When ordered W0.5Mo0.5Se1.75Te0.25 [P3m1, trigonal] is calculated with vdW-DF, the theoretical widest gap in the density of states around EF is 0.514 eV and the theoretical energy gap between occupied and unoccupied states is 0.514 eV.